Rb2MoI4Br2 (space group I4/mmm) / LDA / net moment 0.22 μB per atom
Co2Si (space group Fm-3m), keeping the Ir2Si lattice / r²SCAN / net moment 0.50 μB per atom
FrRuCl2F4 (space group P-1) / LDA (remark: not the ground state) / net moment 0.38 μB per atom
Fe7Ga (space group I4/mmm), biaxially strained by -1.5% in the (110) plane / OFR2 / net moment 2.10 μB per atom
Cr2Ru3Ir3 (space group Fmmm) / LDA / net moment 0.15 μB per atom
TiFe2Al (space group Fm-3m) / WC / net moment 0.23 μB per atom [experiment: TiFe2Al (phase not stated): saturation moment per atom = 0.0275 μB (4.2 K)]
NiCuAg2 (space group C2/m) / HSE (remark: doubtful: the cell isn't fully relaxed) / net moment 0.24 μB per atom
Nb5Fe (space group P4/mmm) / TASK / net moment 0.08 μB per atom
Co3PtN (space group Pm-3m), (001) in-plane biaxial strain of +2%, no out-of-plane cell relaxation / LDA / net moment 1.04 μB per atom
MnFeZn4 (space group P4/mmm), +1.6% [100] uniaxial strain / BLYP / net moment 0.86 μB per atom
MnCd3O4 (space group Pmmm), keeping the MgCd3O4 lattice / HSEsol / net moment 0.62 μB per atom
L10 NiPt (space group P4/mmm) / r2SCAN+SOC / net moment 0.60 μB per atom [experiment: NiPt (disordered, Fm-3m): saturation moment per atom = 0.25 μB (disordered, vibrating sample magnetometer)]
VRuIr2O8 (space group Immm) / r²SCAN (remark: doubtful: the cells may be in different spin or electronic states, so their differences needn't come from the stated change) / net moment 0.12 μB per atom
FeCd2Ag (space group P4/mmm), biaxially strained by +3% in the (001) plane / LDA / net moment 0.61 μB per atom
AlV3O6 (space group R3) / GGA-PBEsol (remark: not the ground state) / net moment 0.60 μB per atom
VRuIrGa (space group F-43m), at 4.5 gigapascals / LDA / net moment 0.20 μB per atom
FeCo2In4 (space group I4/mmm) / HSE (remark: doubtful: the cell isn't fully relaxed) / net moment 0.87 μB per atom
MnPtF6 (space group R-3), uniaxial ε_[11-20] = +3%, ε⊥ = 0 / r²SCAN / net moment 0.00 μB per atom
Pd2Co3 (space group I4/mmm) / GGA-PBEsol / net moment 1.17 μB per atom
LaNiO4 (space group P-1), +1% [001] uniaxial strain / GGA-PBEsol / net moment 0.16 μB per atom
Ti2AuAg3 (space group P4mm) / mBEEF / net moment 0.24 μB per atom
FeCoNiZnN (space group Pmmm) / HSE / net moment 0.84 μB per atom
Sc4TiNbIn6 (space group I4/mmm) / optB86b-vdW (remark: doubtful) / net moment 0.00 μB per atom
AgCr4NiTe8 (space group F-43m) / GGA-PBEsol / net moment 0.75 μB per atom
Ru2Ni3 (space group C2/m) / rVV10 / net moment 0.19 μB per atom
PdNi2Al (space group P4/mmm) / LDA (VWN) / net moment 0.13 μB per atom
HfVS2Se2 (space group C2/m) / GGA-PBEsol / net moment 0.17 μB per atom
ErPt5 (space group P6/mmm) / HSE / net moment 0.48 μB per atom
Sr3VO4 (space group P2/c) / HSE / net moment 0.00 μB per atom
CoNbO3 (space group R-3) / r2SCAN+rVV10 (remark: not the ground state) / net moment 0.40 μB per atom
AgRuAu2 (space group I-4m2) / r2SCAN+SOC / net moment 0.55 μB per atom
CaTiZnGa (space group F-43m), keeping the CaScZnGa lattice / r2SCAN+SOC / net moment 0.35 μB per atom